{"compound": "the reaction MoCp(CO)2(NO)* → MoCp(CO)2* + NO* on Mo(110) precovered with 4.6 NH per nm²", "system": "1.75 nm² cell", "method": "r2SCAN+rVV10//rev-vdW-DF2", "remark": "the same calculation in rev-vdW-DF2 missed its lab check on clean surfaces' barriers; the saddle has no imaginary mode on a rigid slab; a lower path, on which other bonds change too, may exist", "transition-state energy referenced to the vapour-phase reactant [eV]": -5.20, "transition-state energy relative to that on the clean surface, both referenced to the gas phase [eV]": 1.06}
{"compound": "reaction HCOOH* → HCO* + OH* on Ru(10-15) precovered with 1.8 acac per nm²", "system": "1.69 nm² cell, acac: acetylacetonate", "method": "RPBE//rev-vdW-DF2", "remark": "any barrier to entering the layer is left out", "transition-state energy referenced to the vapour-phase reactant [eV]": 0.15}
{"compound": "the reaction Si3H8* → SiH3SiH2SiH2* + H* on Si-terminated TaSi2(10-12) precovered with 7.9 CH3O per nm²", "system": "1.53 nm² cell", "method": "optB88-vdW//rev-vdW-DF2", "remark": "the same calculation in rev-vdW-DF2 missed its lab check on clean surfaces' barriers; the layer has a lower arrangement that the search missed; the surface itself rearranges; counts from the reactant's rearranged layer; the top may be too high, as its layer is in a higher form than the reactant's; the search may have missed a lower arrangement of the layer; may include a further rebuilding of the surface; getting through the layer probably has a higher barrier", "transition-state energy referenced to the vapour-phase reactant [eV]": 0.85}
{"compound": "the reaction Ir(acac)3* → Ir(CH3C(O)CC(CH3)O)(acac)2* + H* on Ir(211) precovered with 5.5 O per nm²", "system": "1.82 nm² cell, acac: acetylacetonate", "method": "r2SCAN+rVV10//rev-vdW-DF2", "remark": "the same calculation in rev-vdW-DF2 missed its lab check on clean surfaces' barriers; the layer rearranges into a higher form than its reference, and a lower one may exist; the search may have missed a lower arrangement of the layer; any barrier to entering the layer is left out", "transition-state energy referenced to the vapour-phase reactant [eV]": -1.60}
{"compound": "AlCl₃* decomposition to AlCl₂* + Cl* over Al/Sc-terminated Al₃Sc(111) with 10.3 atoms/nm² of predeposited scandium", "system": "in-plane cell area 1.16 nm²", "method": "r2SCAN+rVV10//rev-vdW-DF2", "remark": "the same calculation in rev-vdW-DF2 missed its lab check on clean surfaces' barriers; the surface itself rearranges; may include the slab's own magnetism; the program warned about an electronic state", "transition-state energy referenced to the vapour-phase reactant [eV]": -4.12, "transition-state energy relative to that on the clean surface, both referenced to the gas phase [eV]": -2.40}
{"compound": "decomposition of TaCl₅* to TaCl₄* + Cl* over aluminum-terminated Al₃Ta(110) with preadsorbed iodine (4.3 atoms/nm²)", "system": "in-plane cell area 1.4 nm²", "method": "optB88-vdW//rev-vdW-DF2", "remark": "the same calculation in rev-vdW-DF2 missed its lab check on clean surfaces' barriers; any barrier to entering the layer is left out", "transition-state energy referenced to the vapour-phase reactant [eV]": -0.36}
{"compound": "SiCl₃N(C(CH₃)(NCH₃))(CH₃)* → SiCl₂N(C(CH₃)(NCH₃))(CH₃)* + Cl* on the Co/Si-terminated CoSi₂(110) surface", "method": "optB88-vdW//rev-vdW-DF2", "remark": "the same calculation in rev-vdW-DF2 missed its lab check; the saddle is mainly another motion than the bond's breaking", "transition-state energy referenced to the vapour-phase reactant [eV]": -0.40}
{"compound": "transfer of C₂H₅ from the Zn(Me-amd)(C₂H₅) adsorbate onto the Co(0001) surface, leaving Zn(Me-amd)*", "system": "Me-amd: N,N'-dimethylacetamidinate", "method": "optB88-vdW//rev-vdW-DF2", "remark": "the same calculation in rev-vdW-DF2 missed its lab check; an earlier saddle may be higher; a reactant or product has no intact minimum", "transition-state energy referenced to the vapour-phase reactant [eV]": -1.35}
{"compound": "elementary step SiHCl₃* → SiCl₃* + H* on the F-precovered (5.1 per nm²) Si-terminated IrSi(011) surface, axes b < a < c", "system": "in-plane cell area 1.57 nm²", "method": "rev-vdW-DF2", "remark": "this method missed its lab check on clean surfaces' barriers; any barrier to entering the layer is left out", "transition-state energy referenced to the vapour-phase reactant [eV]": -0.11}
{"compound": "the reaction Rh(acac)(cod)* → Rh(cod)* + acac* on Rh(211) precovered with 11.2 B per nm²", "system": "1.78 nm² cell, acac: acetylacetonate, cod: 1,5-cyclooctadiene", "method": "rev-vdW-DF2", "remark": "this method missed its lab check on clean surfaces' barriers", "transition-state energy referenced to the vapour-phase reactant [eV]": -2.65}
{"compound": "splitting of H₂* into 2 H* on Si-terminated tetragonal MoSi₂(112) with Cl precoverage of 8.1 per nm²", "system": "in-plane cell area 1.24 nm²", "method": "r2SCAN+rVV10//rev-vdW-DF2", "remark": "the same calculation in rev-vdW-DF2 missed its lab check on clean surfaces' barriers; the layer has a lower arrangement that the search missed; the surface itself rearranges; counts from the reactant's rearranged layer; may include a further rebuilding of the surface; DFT didn't follow the whole path", "transition-state energy referenced to the vapour-phase reactant [eV]": 0.64}
{"compound": "reaction SiH3CH3* → SiH2CH3* + H* on Si-terminated MnP-type RhSi(011) (axes b < a < c) precovered with 8.8 CH3 per nm²", "system": "in-plane cell area 1.58 nm²", "method": "r2SCAN+rVV10//rev-vdW-DF2", "remark": "the same calculation in rev-vdW-DF2 missed its lab check on clean surfaces' barriers; the layer has a lower arrangement that the search missed; the barrier may be too high, as the path starts above the reactants' lowest state; counts from the reactant's rearranged layer; the top may be too high, as its layer is in a higher form than the reactant's; the search may have missed a lower arrangement of the layer", "transition-state energy referenced to the vapour-phase reactant [eV]": 0.97}
{"compound": "the reaction NiCl2* → NiCl* + Cl* on Ni/Si-terminated NiSi(111) precovered with 6.9 Cl per nm²", "system": "1.16 nm² cell", "method": "optB88-vdW//rev-vdW-DF2", "remark": "the same calculation in rev-vdW-DF2 missed its lab check on clean surfaces' barriers; the saddle has no imaginary mode on a rigid slab; the layer rearranges into a higher form than its reference, and a lower one may exist", "transition-state energy referenced to the vapour-phase reactant [eV]": -1.86, "transition-state energy relative to that on the clean surface, both referenced to the gas phase [eV]": 1.96}
{"compound": "reaction Co(acac)3* → Co(CH3C(O)CHC(CH2)O)(acac)2* + H* on Co/Si-terminated CoSi(100) precovered with 1.3 acac per nm²", "system": "1.56 nm² cell, acac: acetylacetonate", "method": "RPBE//rev-vdW-DF2", "remark": "any barrier to entering the layer is left out", "transition-state energy referenced to the vapour-phase reactant [eV]": 3.78}
{"compound": "the reaction PtCl2(CO)2* → PtCl2(CO)* + CO* on Si-terminated PtSi(011) (axes b < a < c) precovered with 2.5 H per nm²", "system": "1.58 nm² cell", "method": "rev-vdW-DF2", "remark": "this method missed its lab check on clean surfaces' barriers; a lower path, on which other bonds change too, may exist; any barrier to entering the layer is left out", "transition-state energy referenced to the vapour-phase reactant [eV]": -1.53}
{"compound": "fragmentation of surface-bound SiH₃CH₃ into CH₃ and SiH₃ adsorbates on Si-terminated NbSi₂(10-12) after preadsorption of 16.9 × 10¹⁴ Nb atoms/cm²", "system": "in-plane cell area 1.53 nm²", "method": "RPBE//rev-vdW-DF2", "remark": "the surface itself rearranges; the layer rearranges into a lower form than its reference; the layer is metastable; only an estimate, as no saddle converged", "transition-state energy referenced to the vapour-phase reactant [eV]": -0.97}
{"compound": "reaction Cu(hfac)(cod)* → Cu(cod)* + hfac* on Al-terminated θ-CuAl2(001) precovered with 3.8 CH3 per nm²", "system": "1.83 nm² cell, cod: 1,5-cyclooctadiene, hfac: hexafluoroacetylacetonate", "method": "rev-vdW-DF2", "remark": "this method missed its lab check on clean surfaces' barriers; the surface itself rearranges; the search may have missed a lower arrangement of the layer", "transition-state energy referenced to the vapour-phase reactant [eV]": -2.99}
{"compound": "surface reaction SiCl₄(a) → SiCl₃(a) + Cl(a) on the Si termination of tetragonal WSi₂(112) in the presence of 8.0 preadsorbed Cl atoms per nm²", "system": "in-plane cell area 1.24 nm²", "method": "rev-vdW-DF2", "remark": "this method missed its lab check on clean surfaces' barriers; the layer has a lower arrangement that the search missed; the barrier may be too high, as the path starts above the reactants' lowest state; the surface itself rearranges; the layer rearranges into a higher form than its reference, and a lower one may exist; may include a further rebuilding of the surface", "transition-state energy referenced to the vapour-phase reactant [eV]": 2.57}
{"compound": "fragmentation of surface-bound Al(CH₃)₂Cl into Al(CH₃)Cl and CH₃ adsorbates on Al-terminated Al₃Ti(110) after preadsorption of 15.0 × 10¹⁴ F atoms/cm²", "system": "in-plane cell area 1.4 nm²", "method": "rev-vdW-DF2", "remark": "this method missed its lab check on clean surfaces' barriers; the layer has a lower arrangement that the search missed; the barrier may be too high, as the path starts above the reactants' lowest state; the surface itself rearranges; the layer rearranges into a higher form than its reference, and a lower one may exist; may include a further rebuilding of the surface", "transition-state energy referenced to the vapour-phase reactant [eV]": 0.34}
{"compound": "SiH₃Cl* → SiH₂Cl* + H* over Si-terminated NiSi₂(111) in the presence of 1.7 PF₃ per nm²", "system": "in-plane cell area 1.15 nm²", "method": "RPBE//rev-vdW-DF2", "transition-state energy referenced to the vapour-phase reactant [eV]": 0.92, "transition-state energy relative to that on the clean surface, both referenced to the gas phase [eV]": 0.15}
{"compound": "transfer of one I atom from adsorbed Al(Me-amd)I2 to the Al/Ir-terminated IrAl(110) surface to give adsorbed Al(Me-amd)I", "system": "Me-amd: N,N'-dimethylacetamidinate", "method": "r2SCAN+rVV10//rev-vdW-DF2", "remark": "the same calculation in rev-vdW-DF2 missed its lab check; the barrier may be too low, as DFT didn't follow the whole path", "transition-state energy referenced to the vapour-phase reactant [eV]": -2.84}
{"compound": "reaction Al(CH3)2Cl* → Al(CH3)2* + Cl* on Al-terminated γ-TiAl(110) precovered with 8.8 CH3 per nm²", "system": "in-plane cell area 1.37 nm²", "method": "optB88-vdW//rev-vdW-DF2", "remark": "the same calculation in rev-vdW-DF2 missed its lab check on clean surfaces' barriers; the layer has a lower arrangement that the search missed; the barrier may be too high, as the path starts above the reactants' lowest state; the saddle has no imaginary mode on a rigid slab; the surface itself rearranges; counts from the reactant's rearranged layer; the top may be too high, as its layer is in a higher form than the reactant's; the search may have missed a lower arrangement of the layer; may include a further rebuilding of the surface; the layer is metastable", "transition-state energy referenced to the vapour-phase reactant [eV]": 1.13}
{"compound": "reaction Ti(C6H6)2* → Ti(cyclo[CCHCHCHCHCH])(C6H6)* + H* on Si-terminated C54-TiSi2(111) precovered with 13.2 H per nm²", "system": "in-plane cell area 1.82 nm²", "method": "optB88-vdW//rev-vdW-DF2", "remark": "the same calculation in rev-vdW-DF2 missed its lab check on clean surfaces' barriers; the layer has a lower arrangement that the search missed; the surface itself rearranges; counts from the reactant's rearranged layer; the search may have missed a lower arrangement of the layer; may include a further rebuilding of the surface; any barrier to entering the layer is left out", "transition-state energy referenced to the vapour-phase reactant [eV]": 0.08}
{"compound": "C₂H₂* → 2CH* step on Si-terminated Mo₃Si(110) + 11.8 N/nm²", "system": "in-plane cell area 1.35 nm²", "method": "r2SCAN+rVV10//rev-vdW-DF2", "remark": "the same calculation in rev-vdW-DF2 missed its lab check on clean surfaces' barriers; the layer has a lower arrangement that the search missed; the surface itself rearranges; the layer rearranges into a lower form than its reference; may include a further rebuilding of the surface; any barrier to entering the layer is left out", "transition-state energy referenced to the vapour-phase reactant [eV]": -1.40}